Calculated properties

Q: What does DFT-r2SCAN give for BaO₃Sr₂ in Immm?
A: The band center of the strongest IR absorption is 181 cm-1, the integrated intensity of the strongest infrared absorption band is 930 km/mol, the combined IR intensity of all vibrational modes is 4046 km/mol and the highest longitudinal-optic (LO) polar mode frequency is 455 cm-1.